First-principles data

gaseous AsH2(NHtBu) (name: (tert-butylamino)arsine) was studied in binary-encounter-Bethe (BEB) theory on G0W0 levels//ωB97X-D3(BJ) (remark: not checked against measurements), where its electron-impact total ionization cross section (TICS) at 10 eV equals 0.195 Å², its electron-impact total ionization cross section (TICS) at 12 eV equals 0.903 Å², its electron-impact total ionization cross section (TICS) at 15 eV equals 2.98 Å², its electron-impact total ionization cross section (TICS) at 20 eV equals 7.41 Å², its electron-impact total ionization cross section (TICS) at 30 eV equals 13.7 Å² and its electron-impact total ionization cross section (TICS) at 50 eV equals 18.4 Å².
Within binary-encounter-Bethe (BEB) theory on G0W0 levels//ωB97X-D3(BJ), gaseous WO2Me (name: methyldioxotungsten) (remark: not checked against measurements) is found to have an electron-impact total ionization cross section (TICS) at 10 eV of 0.0690 Å², an electron-impact total ionization cross section (TICS) at 12 eV of 0.305 Å², an electron-impact total ionization cross section (TICS) at 15 eV of 1.38 Å², an electron-impact total ionization cross section (TICS) at 20 eV of 3.90 Å², an electron-impact total ionization cross section (TICS) at 30 eV of 7.31 Å² and an electron-impact total ionization cross section (TICS) at 50 eV of 10.2 Å².
Within binary-encounter-Bethe (BEB) theory on G0W0 levels//ωB97X-D3(BJ), gaseous CuCl(NH3) (name: amminechlorocopper) (remark: not checked against measurements) is found to have an electron-impact total ionization cross section (TICS) at 10 eV of 0.217 Å², an electron-impact total ionization cross section (TICS) at 12 eV of 0.897 Å², an electron-impact total ionization cross section (TICS) at 15 eV of 2.01 Å², an electron-impact total ionization cross section (TICS) at 20 eV of 3.70 Å², an electron-impact total ionization cross section (TICS) at 30 eV of 6.45 Å² and an electron-impact total ionization cross section (TICS) at 50 eV of 9.16 Å².
Within binary-encounter-Bethe (BEB) theory on G0W0 levels//ωB97X-D3(BJ), gaseous AlCl(NEt2) (name: chloro(diethylamido)aluminium) (remark: not checked against measurements) is found to have an electron-impact total ionization cross section (TICS) at 10 eV of 0.489 Å², an electron-impact total ionization cross section (TICS) at 12 eV of 1.17 Å², an electron-impact total ionization cross section (TICS) at 15 eV of 3.57 Å², an electron-impact total ionization cross section (TICS) at 20 eV of 8.41 Å², an electron-impact total ionization cross section (TICS) at 30 eV of 15.1 Å² and an electron-impact total ionization cross section (TICS) at 50 eV of 20.2 Å².
gaseous P(vinyl) (name: vinylphosphorus) was studied in binary-encounter-Bethe (BEB) theory on G0W0 levels//ωB97X-D3(BJ) (remark: not checked against measurements), where its electron-impact total ionization cross section (TICS) at 10 eV equals 0.0742 Å², its electron-impact total ionization cross section (TICS) at 12 eV equals 0.751 Å², its electron-impact total ionization cross section (TICS) at 15 eV equals 1.97 Å², its electron-impact total ionization cross section (TICS) at 20 eV equals 4.05 Å², its electron-impact total ionization cross section (TICS) at 30 eV equals 6.89 Å² and its electron-impact total ionization cross section (TICS) at 50 eV equals 8.86 Å².